- CoGeMn₂ (F4̄3m), -1% (001) biaxial strain: HSE (remark: doubtful: the run may have ended in a false, metastable or unconverged electronic or spin state) average volume per atom 13.4 Å³ per atom